{"formula": "OH-terminated β-Ga2O3(010) with 5.8 terminal and 5.8 bridging hydroxyls per nm²", "case": "Ga atom (in CH4GaO; bonded to O and C, and to 2 O of the surface) of the adsorbed product of the step O-GaMe2* + H2O → O-GaMe(OH)* + CH4 (earlier: GaMe3 binds at O-H and loses Me as CH4), coverage 0.73 × 10¹⁴ cm⁻²", "xc": "r2SCAN ΔSCF on r2SCAN+rVV10 geometries", "remark": "its lab check passed, but had no case like this; the product may have lower forms", "Ga 2p3/2 relative binding energy (substrate line set to zero) [eV]": 0.49, "initial-state Ga 2p3/2 chemical shift referenced to the substrate signal [eV]": 0.42, "final-state relaxation term in BE(Ga 2p3/2) − BE(substrate Ga 2p3/2) [eV]": 0.07}